Crystal & System & Theory & Remark & Result \\
\hline
(010) slab in vacuum with 5 cation layers cleaved from bulk θ-Al2O3 (space group C2/m) & hkl relative to a 11.8 Å × 2.9 Å × 5.6 Å cell, unpassivated & r²SCAN+rVV10 & not checked against measurements; it may have no barrier to the lower form; only metastable; the k-mesh can miss a band edge & ionisation energy (face with the higher vacuum level) 6.57 eV; ionisation energy (face with the lower vacuum level) 5.64 eV; electron affinity (face with the higher vacuum level) 3.68 eV; electron affinity (face with the lower vacuum level) 2.75 eV; calculated band gap (counting any surface states) 2.90 eV \\
vacuum-separated ZrO2 (111) slab containing 2 cation planes and constructed from the non-centrosymmetric orthorhombic structure (space group Pca2_1) & polar along c, each face carrying 4 H2O per 46 Å² cell, with 1 H⁺ fewer on the positive face and 1 more on the negative face & r²SCAN+rVV10 & not checked against measurements; some molecules are loosely bound and turn easily; sensitive to the arrangement of H; the k-mesh can miss a band edge & ionisation energy (polarization's positive face) 6.22 eV; ionisation energy (polarization's negative face) 5.57 eV; electron affinity (polarization's positive face) 1.64 eV; electron affinity (polarization's negative face) 0.99 eV; calculated band gap (counting any surface states) 4.58 eV \\
substrate-free film of 3 cation layers cut parallel to (0001) from a wurtzite-type AlN crystal (P63mc) & 2×2 slab, F⁻ on the positive side and H⁺ on the negative side, each at a coverage of 3 per 33 Å² & r²SCAN+rVV10 & not checked against measurements; sensitive to the arrangement of H; the k-mesh can miss a band edge & ionisation energy (polarization's positive face) 8.97 eV; ionisation energy (polarization's negative face) 4.32 eV; electron affinity (polarization's positive face) 5.44 eV; electron affinity (polarization's negative face) 0.79 eV; calculated band gap (counting any surface states) 3.53 eV \\
freestanding (001)-oriented monoclinic Hf0.5Zr0.5O2 (P21/c) thin film with a thickness of 2 cation layers & clean surfaces, Hf and Zr occupying alternate lattice planes & HSE06 on r²SCAN+rVV10 geometries & not checked against measurements; it may have no barrier to the lower form; only metastable; the k-mesh can miss a band edge & ionisation energy (face with the higher vacuum level) 7.93 eV; ionisation energy (face with the lower vacuum level) 7.85 eV; electron affinity (face with the higher vacuum level) 3.06 eV; electron affinity (face with the lower vacuum level) 2.97 eV; calculated band gap (counting any surface states) 4.88 eV \\
a free-standing (111) film of 8 cation layers cut from polar orthorhombic (Pca21) HfO2 & polar axis c, with 1 × (F⁻ added on the positive face and O replaced by F on the negative face) per 45 Å² cell & one-shot HSE06 on r²SCAN+rVV10 orbitals and geometries & not checked against measurements; the k-mesh can miss a band edge & ionisation energy (polarization's positive face) 8.38 eV; ionisation energy (polarization's negative face) 7.52 eV; electron affinity (polarization's positive face) 2.64 eV; electron affinity (polarization's negative face) 1.79 eV; calculated band gap (counting any surface states) 5.74 eV \\
free-standing (01-11) film of 6 cation layers cut from hexagonal (P-3m1) La2O3 & Miller indices referred to a 3.9 × 3.9 × 6.1 Å cell, 2×1 surface cell, 3 H2O adsorbed per 55 Å² cell on each surface & r²SCAN+rVV10 & the same calculation in HSE06 missed its lab check; sensitive to the arrangement of H; the k-mesh can miss a band edge & ionisation energy (from the bulk band edge, mean of both faces) 5.51 eV \\
free-standing fluorite (Fm-3m) CeO2(110) slab with 8 cation layers & 42 Å² surface cell, 2 × (one O swapped for 2 F) on each of the top and bottom faces & r²SCAN+rVV10 & the same calculation in HSE06 missed its lab check; the k-mesh can miss a band edge & ionisation energy (from the bulk band edge, mean of both faces) 9.45 eV \\
a free-standing (0001) film of 10 cation layers cut from layered hexagonal (P63/mmc) GaN & indexed on a 3.3 × 3.3 × 4.7 Å cell, bare & r²SCAN+rVV10 & the same calculation in HSE06 missed its lab check; the k-mesh can miss a band edge & ionisation energy (from the bulk band edge, mean of both faces) 5.01 eV \\
a free-standing (110) film of 10 cation layers cut from rock salt (Fm-3m) MgO & 2×2 cell, with 2 NH3 taken up on each face per 50 Å² cell & r²SCAN+rVV10 & not checked against measurements; sensitive to the arrangement of H; the k-mesh can miss a band edge & ionisation energy (mean of both faces) 5.39 eV; electron affinity (mean of both faces) 1.50 eV; calculated band gap (counting any surface states) 3.89 eV \\
isolated slab of 4 cation layers cleaved from bulk brookite TiO2 parallel to (001) & hkl relative to a 9.2 Å × 5.4 Å × 5.1 Å cell, unpassivated & one-shot HSE06 on r²SCAN+rVV10 orbitals and geometries & not checked against measurements; the k-mesh can miss a band edge & ionisation energy (mean of both faces) 7.95 eV \\
vacuum-separated HfO2 (100) slab containing 6 cation planes and constructed from the non-centrosymmetric orthorhombic structure (space group Pca2_1) & polar axis c, 1×2 cell, bare, doped with 1 Si for Hf per 51 Å² cell, dopants in the second cation layer & r²SCAN+rVV10 & not checked against measurements; the doped film is only metastable; the k-mesh can miss a band edge & ionisation energy (face near the dopants) 7.48 eV; ionisation energy (far face) 7.67 eV; electron affinity (face near the dopants) 3.17 eV; electron affinity (far face) 3.37 eV; calculated band gap (counting any surface states) 4.30 eV \\